DFT results

Within RPBE-D3//r2SCAN+rVV10, SiCl₄/α-cristobalite SiO₂(101), single-silanol density 4.9 nm⁻² (associative (non-dissociative) adsorption at 0.61 nm⁻²) (remark: the same calculation in r2SCAN+rVV10 missed its lab check) is found to have an adsorption energy (negative if bound) of -0.36 eV.
Within HSE06-D3//r2SCAN+rVV10, atomic Cl adsorbed on hydroxylated monoclinic HfO2(-111), with 2.3 terminal OH and 2.3 bridging OH per nm² (0.76/nm² coverage) (remark: not checked against measurements) is found to have an adsorption energy (negative if bound) of -1.21 eV and an adsorption energy (against half a free Cl2 molecule) of 0.10 eV.
SiMe3(OH) adsorbed on Si(100)-(2×1), with one OH and one H on each dimer, and every OH on the same side of the row (associative (non-dissociative) adsorption at 0.85 nm⁻²) was studied in rev-vdW-DF2//r2SCAN+rVV10 (remark: not checked against measurements), where its adsorption energy (negative if bound) equals -0.82 eV.
cyclo-CH₂CH₂CH₂CH₂CH₂_ads at the Mo(321) surface was studied in rev-vdW-DF2 (remark: this method missed its lab check), where its adsorption energy (negative if bound) equals -0.65 eV and its formation energy (against CH4(g) and H2(g)) equals 2.81 eV.
Within vdW-DF2, CH₂ adsorbed on the bare (0001) facet of Ru (associative (non-dissociative) adsorption at 0.99 nm⁻²) (remark: the same calculation in r2SCAN+rVV10 missed its lab check) is found to have an adsorption energy (negative if bound) of -3.83 eV.
TiBr₄ on am-Al₂O₃ with a surface OH concentration of 7.2×10¹⁴ cm⁻² (associative (non-dissociative) adsorption at 0.90 nm⁻²) was studied in ωB97M-V//r2SCAN+rVV10 (remark: not checked against measurements; partly dissociated, with a bond stretched by over 18%; one small patch, and a learned potential made the glass; the surface is metastable, as it has a lower form; a bond of the surface opens), where its adsorption energy (negative if bound) equals -1.83 eV.